{"compound": "HgTeSe2", "space_group": "C2/m", "system": "free-standing 2D crystal, 1L", "method": "rVV10", "conduction band minimum below the vacuum level [eV]": 4.07}
{"compound": "ZrRh8Sb2", "space_group": "Immm", "system": "(0 0 1) face, 18.2 Å slab", "method": "r2SCAN+SOC", "remark": "doubtful: it includes the strain energy of another functional's geometry", "surface energy σ [J/m2]": 1.78}
{"compound": "Au2GeSb", "space_group": "Pmmn", "method": "rev-vdW-DF2", "density of states within about 0.2 eV of the Fermi energy [states/eV per atom]": 0.414}
{"compound": "AsP3", "space_group": "P-1", "method": "r2SCAN+D3(BJ)", "enthalpy of formation [eV atom⁻¹]": 0.02}